Calculations on Mg₁₅CuSi₈ [Cm, monoclinic] with HSE06 yield a near-Fermi-level density of states (DOS, window half-width ≈ 0.4 eV) of 0.188 states/eV per atom. Calculations on Sr₂Pt₄Zn₃Al [P4̄m2, tetragonal] with PBEsol+SOC yield a near-Fermi-level density of states (DOS, window half-width ≈ 0.4 eV) of 0.344 states/eV per atom. Calculations on Y4In5Se3 [C2/m] with PBEsol yield a near-Fermi-level density of states (DOS, window half-width ≈ 0.4 eV) of 0.439 states/eV per atom. Calculations on a neutral Sn vacancy (site 2 of 3) in AuCu5Sn3Bi3 [P3m1] (36-atom cell, from the pure elements) with MACE-MPA-0 (machine-learned potential) yield a formation energy of 1.2 eV. Calculations on the (010) surface of MoPd5 [Cmmm] (5.8 Å film) with r2SCAN yield an average nearest-neighbour interatomic distance of 2.688 Å, a distance between the top and bottom atomic planes of the slab of 3.690 Å and a shortest nearest-neighbor distance of 2.687 Å. With r2SCAN+D3(BJ), we obtain for the (101̄1) facet of YAgSSe [R3̄m, rhombohedral] (11.2 Å slab) a surface energy σ of 1.0 J/m². With LAK, we obtain for a neutral Al vacancy defect (Vac_Al) (next to 6 Al and 6 Zr) in ordered Hf₀.₅Zr₁.₅AlC [P3m1, trigonal] (supercell of 32 atoms) a near-Fermi-level density of states (DOS, window half-width ≈ 0.4 eV) of 0.377 states/eV per atom. Calculations on the (1 0 0) facet of Pb₃Sn₂S₅ [C2/m, monoclinic] (10.6 Å slab) with HSE06 yield a calculated band gap of 0.7 eV. Calculations on a neutral Ga interstitial in InGa3Al2N6 [C222] (24-atom cell, from the pure elements) with HSE06 (remark: doubtful: it includes the strain energy of another functional's geometry) yield a formation energy of 8.4 eV. Calculations on Pt5Ag7 [Pm] with r2SCAN yield a lattice parameter along the a axis of 8.054 Å, a lattice parameter b of 2.811 Å and a c-axis length of 8.627 Å. With SCAN+rVV10, we obtain for a Lu atom occupying a Mo lattice site (Lu_Mo) in molybdenum monophosphide [P3m1, trigonal] (1/18 substitution) (remark: doubtful: it includes the strain energy of another functional's geometry) a ΔE_sub of -0.2 eV. With HSE03, we obtain for FePd2Ni6 [C2/m] a magnetic moment per atom of 1.0 μB/atom. With PBEsol, we obtain for a Te atom occupying an I lattice site (Te_I) in cesium magnesium triiodide [P6₃/mmc, hexagonal] (1/18 substitution) a M_tot per cell of 0.999 μB and a maximum local spin moment of 0.381 μB. With PBEsol, we obtain for an Er atom occupying a La lattice site (Er_La) in rhombohedral lanthanum aluminum oxide (1/8 substitution) a M_tot per cell of 3 μB and a maximum local spin moment of 2.815 μB. Calculations on the (101̄0) facet of Hf₂ZrMo₃N₆ [P6̄2m, hexagonal] (13.2 Å slab) with vdW-DF-C09 yield a calculated band gap of 0.0 eV. Calculations on Re substituting for Bi in GeBi2Te4 [R-3m] (1 in 8) with mBEEF yield a M_tot per cell of 2 μB and a maximum local spin moment of 1.292 μB. With optPBE-vdW, we obtain for a Pb atom occupying a Ge lattice site (Pb_Ge) (site 1 of 3) in ordered Sn₀.₄Ge₀.₃Si₀.₃ [Cm, monoclinic] (1/9 substitution) (remark: doubtful: it includes the strain energy of another functional's geometry) a ΔE_sub of 0.3 eV. With r2SCAN+rVV10, we obtain for In₂GaN₃ [Cc, monoclinic] a calculated widest band gap in the vicinity of the Fermi level of 0.611 eV and a calculated gap between the highest occupied and lowest unoccupied levels of 0.611 eV. With r2SCAN, we obtain for the (112̄0) facet of MgS₂ [R3̄m, rhombohedral] (3.9 Å slab) a CBM depth below vacuum of 3.8 eV. With PBEsol, we obtain for a Te atom occupying a Si lattice site (Te_Si) in C40 chromium disilicide (1/18 substitution) a ΔE_sub of 4.5 eV. With LDA, we obtain for a neutral Hf-on-Zr antisite (Hf_Zr) (site 1 of 4) in ordered Hf₀.₃₇₅Zr₀.₅Ti₀.₁₂₅N [Cm, monoclinic] (supercell of 48 atoms) a near-Fermi-level density of states (DOS, window half-width ≈ 0.4 eV) of 0.335 states/eV per atom. With HSE06, we obtain for ordered FeCoPd₂As₀.₅P₁.₅ [Fmm2, orthorhombic] an average volume per atom of 13 A^3/atom. Calculations on Pt₂Ga₃ [C2/m, monoclinic] with HSE06 yield a calculated band gap of 0.0 eV. Calculations on the (112̄0) facet of SrBeAsH [P3m1, trigonal] (5.9 Å slab) with HSE06 yield a calculated minimum vertical band gap of 2.174 eV.